Simulation summary

[DFT (r2SCAN)] Li3Fe2O5 (space group C2/m): magnetic moment per atom = 0.00 μB/atom
[r²SCAN+rVV10] HgBO2 (space group C2/c): magnetic moment per atom = 0.00 μB/atom
[r²SCAN+rVV10] NbNiN2 (space group C2/m) (remark: the magnetic order is undecided): magnetic moment per atom = 0.25 μB/atom
[DFT (r2SCAN)] Hf2Ni2Hg (space group Cmmm): magnetic moment per atom = 0.00 μB/atom
[r²SCAN+rVV10] NbPSe (space group Immm): magnetic moment per atom = 0.00 μB/atom
[DFT (r2SCAN)] InTlNa2S4 (space group I-4): magnetic moment per atom = 0.00 μB/atom
[DFT (r2SCAN)] RbSbOF4 (space group P-1): magnetic moment per atom = 0.00 μB/atom
[r²SCAN+rVV10] SmLiS2 (space group R-3m) (remark: 4f moments left out): magnetic moment per atom = 0.00 μB/atom
[hybrid DFT (HSE06)] InLiSi2O6 (space group C2/c): magnetic moment per atom = 0.00 μB/atom
[DFT (r2SCAN)] LuTiSbO6 (space group P312): magnetic moment per atom = 0.00 μB/atom
[DFT (r2SCAN)] NiRhHg4 (space group P4/mmm): magnetic moment per atom = 0.00 μB/atom
[r²SCAN+rVV10] CdCl2-type cadmium bromide: magnetic moment per atom = 0.00 μB/atom
[r²SCAN+rVV10] MgCuLaS3 (space group Cmcm): magnetic moment per atom = 0.00 μB/atom
[DFT (r2SCAN)] PdCe2N2H2 (space group I4/mmm): magnetic moment per atom = 0.00 μB/atom
[r²SCAN+rVV10] GST124 (space group R3m): magnetic moment per atom = 0.00 μB/atom
[DFT (r2SCAN)] ScYS3 (space group Fddd): magnetic moment per atom = 0.00 μB/atom
[r²SCAN+rVV10] Fe2HgSe4 (space group I-4): magnetic moment per atom = 0.00 μB/atom
[r²SCAN+U] MnV2O5 (space group Cmcm): magnetic moment per atom = 0.00 μB/atom
[r²SCAN+rVV10] CuLiO2 (space group C2/c): magnetic moment per atom = 0.00 μB/atom
[r²SCAN+rVV10] Bi4OsI2 (space group I4/m): magnetic moment per atom = 0.00 μB/atom
[optB86b-vdW] IrSeI (space group C2/m): magnetic moment per atom = 0.00 μB/atom
[r²SCAN+rVV10] lithium tetraiodogallate (space group P2_1/c): magnetic moment per atom = 0.00 μB/atom
[DFT (r2SCAN)] Pd6RuMn (space group Fm-3m): magnetic moment per atom = 1.10 μB/atom
[DFT (r2SCAN)] Nb2SiTe4 (space group P2_1/c): magnetic moment per atom = 0.00 μB/atom